First-principles data

Within DFT (PBEsol), tetragonal Hf-Zr-Ru compound HfZr₂Ru₃ in P4/mmm (-3% [001] uniaxial strain) (remark: without LO-TO splitting) is found to have a highest zone-center phonon of 273 cm-1.

Within HSE06 hybrid DFT, rhombohedral gold iron oxide (AuFeO₂) in R-3m is found to have a largest spin moment on one atom of 4.178 μB.

LuSc3S4F4 in I4mm (+2.25% biaxial strain in the (110) plane, other dimensions held) was studied in DFT (PBEsol) (remark: doubtful), where its static dielectric constant equals 25.8.

orthorhombic AgNCO in Cmcm was studied in r2SCAN+D3(BJ), where its computed smallest direct gap equals 2.583 eV.